Simulation summary

r2SCAN run on ZrPt₅Si (zirconium platinum silicide) [P4/mmm] finished: B_0 = 236 GPa
r2SCAN run on LiYMgN2 [P3m1] finished: B_0 = 133 GPa
r2SCAN run on ZnScGaTiO₆ [P1̄] finished: B_0 = 152 GPa
r2SCAN run on Cd₂Al₂S₅ (cadmium aluminum sulfide) [P3̄m1] finished: B_0 = 34 GPa
r2SCAN run on Sr3Al2O6 [I4/mmm] finished: B_0 = 134 GPa
r2SCAN+rVV10 run on Cs₂Cu₃Au₃S₄ (cesium copper gold sulfide) [P1̄] finished: B_0 = 18 GPa
r2SCAN+rVV10 run on barium oxide [F4̄3m] finished: B_0 = 54 GPa; vs observed: BaO (Fm-3m): bulk modulus 68.5 GPa
r2SCAN run on CaMg₂B₃₀C₆N₂₄ [P3̄] finished: B_0 = 120 GPa
r2SCAN run on SmNb₄S₈ (samarium niobium sulfide) [P6₃/mmc] finished: B_0 = 76 GPa
r2SCAN run on ScNiAs [P-62m] finished: B_0 = 135 GPa
r2SCAN run on La₂Be₂₉Si₄ (lanthanum beryllium silicide) [P321] finished: B_0 = 109 GPa
r2SCAN run on Sc₃C₂Cl [P6₃/mmc] finished: B_0 = 109 GPa
r2SCAN run on SrCaCo₂Si₂ (strontium calcium cobalt silicide) [Pmma] finished: B_0 = 41 GPa
r2SCAN run on Na₂Mg₂NiAl₂₂Ti₂O₄₁ [C2/m] finished: B_0 = 166 GPa
r2SCAN run on ZnGa₆ON₆ [P6₃] finished: B_0 = 185 GPa
r2SCAN+rVV10 run on LiCu2TaS4 [P-42m] finished: B_0 = 28 GPa
r2SCAN run on intermetallic TaCo [Cmcm] finished: B_0 = 218 GPa
r2SCAN+rVV10 run on TiNb₃S₆ (titanium niobium sulfide) [Pm] finished: B_0 = 92 GPa
r2SCAN+rVV10 run on MgNiAl₆V₈O₃₂ [R3] finished: B_0 = 62 GPa
r2SCAN run on layered LCO [R3̄m] finished: B_0 = 164 GPa; vs observed: bulk modulus 149 GPa
r2SCAN+U run on MgTi2O4 [I41/a] finished: B_0 = 163 GPa
r2SCAN run on CsIr2B2 [I4/mmm] finished: B_0 = 73 GPa
r2SCAN+rVV10 run on Li₃CdAsSe [R3̄m] finished: B_0 = 42 GPa
r2SCAN run on Hf₂N₂Po [P2₁/m] finished: B_0 = 104 GPa